First-principles data

When Au on Si's site in 4H-SiC [P63mc] (4H polytype, hexagonal (h) Si site, charge -1, 2 unpaired electrons, no free-carrier scattering, 1e20 defects/cm³) is calculated with PBEsol (partly with r2SCAN force constants) + T-matrix and Boltzmann transport (remark: the same calculation in r2SCAN missed its lab check on dopants that give free carriers; the defect's scattering is probably a little low; leaves out scattering by the defect's spin or reorientation; from a small supercell, whose images affect the defect strongly; rough, as its distortion may be an artifact of one k-point; the force constants are rough; sensitive to a small gap between the defect's levels), the average phonon-defect scattering rate at 2 THz due to force-constant changes only is 1.5 ns⁻¹, the average phonon-defect scattering rate at 3 THz due to force-constant changes only is 10 ns⁻¹, the average phonon-defect scattering rate at 4 THz due to force-constant changes only is 58 ns⁻¹, the average phonon-defect scattering rate at 6 THz due to force-constant changes only is 230 ns⁻¹, the average phonon-defect scattering rate at 8 THz due to force-constant changes only is 170 ns⁻¹ and the average phonon-defect scattering rate at 12 THz due to force-constant changes only is 110 ns⁻¹.